Simulation summary

CoCrI6 in C2/c; r2SCAN+U+rVV10; average volume of cobalt atoms by Bader partitioning 12.5 Å3; average volume of chromium atoms by Bader partitioning 11.5 Å3; average volume of iodine atoms by Bader partitioning 40.6 Å3
KCdSeF in P63mc; r2SCAN+rVV10 shifted to the HSE06 gap; real part of the refractive index at 589 nm with the electric field perpendicular to c 2.25; refractive index along the c axis at 589 nm 1.83